DFT results

We ran PET-MAD-S 1.6 (machine-learned potential) on HfTiN [P4/nmm] and found that its K_0 is 160 GPa.

When spinel MgIn2O4 [Fd-3m] is calculated with evGW0@PBEsol, the theoretical E_gap is 3.66 eV.